C49 titanium disilicide, native Si interstitial; r²SCAN; binding energy of an extra silicon atom to the host lattice -4.47 eV; ΔV_rel(Si_i) 18.8 Å^3; change in total magnetization of the cell upon insertion of one Si atom 0.00 Bohr magnetons
TiAs (P63/mmc), interstitial Si; r²SCAN (remark: with a doubt in its output); binding energy of an extra silicon atom to the host lattice -2.79 eV
Zr2AlN (P63/mmc), interstitial Si; r²SCAN; binding energy of an extra silicon atom to the host lattice 0.73 eV; ΔV_rel(Si_i) 4.8 Å^3; change in total magnetization of the cell upon insertion of one Si atom 0.00 Bohr magnetons
Ca4Ni3(CN)2C (C2/m), interstitial Si; r²SCAN; binding energy of an extra silicon atom to the host lattice -0.92 eV; ΔV_rel(Si_i) 10.2 Å^3; change in total magnetization of the cell upon insertion of one Si atom 0.00 Bohr magnetons